amorphous InGaZnO4 of low density (5.24 g/cm³), In atom (neighbours O at 2.07, 2.10, 2.12, 2.25 and 2.29 Å; nearest metal Ga at 2.92 Å; 3.22 Å from the defect) at interstitial H (charge 0; as H on metal; nearest metals In at 2.3 Å, Ga at 3.1 Å, In at 3.1 Å, Zn at 3.2 Å and In at 3.2 Å) by r2SCAN meta-GGA (remark: a learned potential made the glass; this method's Ga and In couplings were 30 to 70% too small in two measured radicals; the isotropic part lacks core polarization; this form is never the stable one in HSE06) -> ¹¹⁵In isotropic hyperfine coupling constant -20.5 MHz, smallest-magnitude eigenvalue of the In-115 hyperfine matrix -20.0 MHz, ¹¹⁵In hyperfine coupling tensor principal component (intermediate in magnitude) -20.3 MHz, ¹¹⁵In A-tensor principal value (largest by absolute value) -21.2 MHz
H solute atom at the Σ3 (111) symmetric tilt grain boundary about [11̄0] in fcc Ir, areal solute density 1/0.77 nm⁻² by DFT (PBEsol) (remark: the same calculation in r2SCAN missed its lab check) -> energy change on moving the solute from an interstitial site in bulk Ir to the most stable segregation site 0.00 eV
(001)-oriented silicon strained −3.0% in plane, with its 2×1 surface capped by hydrogen, neutral Sn atom on Si's site, calculated in a cell of 2.22 square nanometers by r²SCAN+rVV10 (remark: its k-points omit Γ, so the gap may be too wide) -> highest occupied level of the slab (with Sn in the third atomic layer (between the dimer rows), relative to vacuum) -4.86 eV, lowest unoccupied level of the slab (with Sn in the third atomic layer (between the dimer rows), relative to vacuum) -3.74 eV, highest occupied level of the slab (with Sn in the third atomic layer (under a dimer row), relative to vacuum) -4.89 eV, lowest unoccupied level of the slab (with Sn in the third atomic layer (under a dimer row), relative to vacuum) -3.76 eV
cyclo[CCCH₂CH₂CCHCH₂CH]* → cyclo[CCCH₂CH₂CCCH₂CH]* + H* on Rh(211) by optB88-vdW//rev-vdW-DF2 (remark: not checked against measurements) -> energy of reaction with all species adsorbed separately -0.57 eV
gas-phase dissociative electron attachment e⁻ + WOCl4(NHMe2) → WOCl4⁻ + HNMe2 by r²SCAN-D4//ωB97X-D3(BJ) (remark: not checked against measurements) -> thermochemical threshold at 0 K -2.37 eV
formation of [WO₂(C₄H₃O₆)(OH)(H₂O)]²⁻ and H⁺ from [WO₂(C₄H₄O₆)(OH)]⁻ and H₂O in water, ligand, in any protonation state: L-tartrate by ωB97M-V/C-PCM//B3LYP-D4 with no outer waters and a literature proton hydration energy (remark: the same calculation in ωB97M-V/SMD missed its lab check) -> −log Ka at 25 °C 3.3
reaction Ru(PhEt)(chd)* → Ru(cyclo[C(CHCH3)CHCHCHCHCH])(chd)* + H* on Ru(0001) precovered with 7.5 O per nm², 1.59 nm² cell, PhEt: ethylbenzene, chd: 1,3-cyclohexadiene by harmonic transition-state theory on optB88-vdW//rev-vdW-DF2 (remark: the same calculation in rev-vdW-DF2 missed its lab check on clean surfaces' barriers; any barrier to entering the layer is left out; may be too fast, as any rise to the separated fragments isn't counted) -> log10 of the reactive sticking probability at 300 °C, assuming no blocking by the layer 0.0
F/Si(110) at a coverage of one F on every top-layer Si atom, etch step (*Si)(*SiF)2SiF + HF(g) → (*Si)(*SiF)SiF2 + *SiHF (HF breaking the Si-Si chain bond), computational cell spanning 1.25 nm² in the surface plane by transition-state theory on r²SCAN+rVV10 (remark: this method missed its lab check on barriers) -> base-10 logarithm of the reaction rate in s⁻¹ per unoccupied site, starting from the gaseous reactant at 1 Torr and 25 °C -23.2, base-10 logarithm of the reaction rate in s⁻¹ per unoccupied site, starting from the gaseous reactant at 1 Torr and 250 °C -12.0, base-10 logarithm of the reaction rate in s⁻¹ per unoccupied site, starting from the gaseous reactant at 1 Torr and 600 °C -5.9, common logarithm of the rate coefficient in s⁻¹ for crossing the barrier from the adsorbed state at 25 °C -18.7, common logarithm of the rate coefficient in s⁻¹ for crossing the barrier from the adsorbed state at 250 °C -5.8, common logarithm of the rate coefficient in s⁻¹ for crossing the barrier from the adsorbed state at 600 °C 1.1